Calculated properties

r²SCAN+rVV10 run on otherwise H-covered Si(111), reaction SiHCl3(g) → SiCl3* + H* (dissociative adsorption) at two neighbouring top atoms (bare Si and bare Si), 1.15 nm² cell finished: Si-Si distance at the transition state (a bond that the reaction forms) = 3.00 Å, H-Si distance at the transition state (a bond that the reaction forms) = 2.14 Å, Si-H distance at the transition state (a bond that the reaction breaks) = 1.56 Å, lower bound on the transition state's imaginary frequency = 360 cm-1